delta-gallium oxide by r2SCAN+U => total magnetic moment per atom 0.00 μB/atom
ordered Ta₀.₅Nb₀.₅S₂ in Pmma by r2SCAN+rVV10 => total magnetic moment per atom 0.00 μB/atom
SrMg₂O₃ in C2/m by DFT-r2SCAN => total magnetic moment per atom 0.00 μB/atom
Ag₅AlS₄ in P4̄2₁m by r2SCAN+rVV10 => total magnetic moment per atom 0.00 μB/atom
Co₇H in R3̄m by DFT-PBEsol => total magnetic moment per atom 1.33 μB/atom
NiTiSiO₅ in Pnnm by r2SCAN+U => total magnetic moment per atom 0.00 μB/atom
NiSi9 in Cmcm by DFT-r2SCAN => total magnetic moment per atom 0.00 μB/atom
CoAlB in I4/mmm by DFT-r2SCAN (remark: the magnetic order is undecided) => total magnetic moment per atom 0.00 μB/atom
HfNbC₂ in R3̄m by DFT-r2SCAN => total magnetic moment per atom 0.00 μB/atom
bismuth oxyfluoride in R3 by DFT-r2SCAN => total magnetic moment per atom 0.00 μB/atom
Nb₂OTe₂ in P2₁/m by r2SCAN+rVV10 (remark: the magnetic order is undecided) => total magnetic moment per atom 0.01 μB/atom
LiMgHf2Ir2AlSn in R3m by DFT-r2SCAN => total magnetic moment per atom 0.00 μB/atom